Task: estimate the r2SCAN+rVV10//rev-vdW-DF2 result for Mo(CH2CHCH2)3 on O-precovered Mo(110) (9.1 O/nm²) (1.75 nm² cell) (remark: the same calculation in rev-vdW-DF2 missed its lab check on clean surfaces).
Answer: E_form (ref. Mo(s), CH4(g), H2(g)) 7.81 eV and shift in adsorption energy vs. the clean surface (positive if weaker) 1.75 eV

Q: What does RPBE//rev-vdW-DF2 give for CH3C(CH2)CH3(ads) → CH3C(CH2)CH2(ads) + H(ads) on Al/Cu-terminated η2-CuAl(001) in the b < c < a axis setting (remark: not checked against measurements)?
A: The ΔE of reaction with adsorbates at infinite separation is -0.03 eV.